DFT results

* Bi<sub>2</sub>Sc<sub>2</sub>La<sub>2</sub>P (I4/mmm, no. 139), (100)-oriented surface, 4.8-Å-thick slab: PBEsol density of states within about 0.2 eV of the Fermi level 1.243 states/eV per atom
* TiTa<sub>2</sub>Sr<sub>3</sub>O<sub>9</sub> (P-3m1, no. 164), neutral Ta vacancy, 30-site supercell, all Δμ = 0 relative to the elemental phases: HSE06 (remark: doubtful: it includes the strain energy of another functional's geometry) formation energy 4.9 eV
* Fr₂KCdF₆ (francium potassium cadmium fluoride) (I4/m), neutral F vacancy (V(F)) (site 1 of 2), periodic cell with 30 atoms: PBEsol (remark: doubtful: a label or description may not fit the structure that was computed) density of states within about 0.4 eV of the Fermi level 0.556 states/eV per atom
* InCu<sub>7</sub> (Fm-3m, no. 225): vdW-DF2 density of states within about 0.4 eV of the Fermi level 0.295 states/eV per atom
* GeAs2Te4 (R-3m): vdW-DF2 calculated widest gap near the Fermi level 0.345 eV, calculated gap between filled and empty levels 0.345 eV
* TaHf<sub>3</sub>Se<sub>8</sub> (P-3m1, no. 164), neutral Ta on the Hf site (site 1 of 2), 36-site supercell, all Δμ = 0 relative to the elemental phases: rVV10 formation energy 1.9 eV
* AgGa3Al (P63mc), (10-10) surface, 7.7 Å film: WC work function 4.0 eV
* Pd4Ni2Ge2Si (Amm2): r²SCAN+rVV10 density of states within about 0.4 eV of the Fermi level 0.263 states/eV per atom
* GdRhSi (Pnma), (110) surface, 7.3 Å film: HSE06 density of states within about 0.2 eV of the Fermi level 0.444 states/eV per atom, spin polarisation near the Fermi level 9.98 %, largest spin moment on one atom 7.289 μB
* Na2Li2HfO4 (C2/m): BEEF-vdW (remark: doubtful) hole mass (harmonic mean over directions) 1.448 m_e
* KNaZn3O4 (Cm), neutral Zn vacancy (site 3 of 3), 27-atom cell: TASK net spin moment of the cell 2 μB, largest spin moment on one atom 0.632 μB
* Cu<sub>2</sub>Sb<sub>2</sub>S<sub>5</sub> (C2/m, no. 12), two-dimensional crystal, 2-layer slab: HSE06+D3(BJ) density of states within about 0.2 eV of the Fermi level 0.428 states/eV per atom
* MgSc2Ru4Al (P4/mmm), neutral Sc-on-Mg antisite, 32-atom cell: HSE06 density of states within about 0.4 eV of the Fermi level 0.638 states/eV per atom
* In2Si2O7 (C2/m), Mo substituting for In, 1 in 6: r2SCAN substitution energy 0.9 eV
* Ni<sub>3</sub>ZnMg<sub>4</sub>O<sub>8</sub> (P-6m2, no. 187): r2SCAN magnetic moment 0.4 μB/atom
* InAu<sub>2</sub>Y, (110)-oriented film, roughly 7 angstroms thick: PBEsol calculated band gap 0.0 eV